r2SCAN+rVV10 run on Ba2PbI3F3 [P4/nmm] finished: magnetic moment = 0.00 μ_B/atom
r²SCAN run on LiGaSn2 [I41/amd] finished: magnetic moment = 0.00 μ_B/atom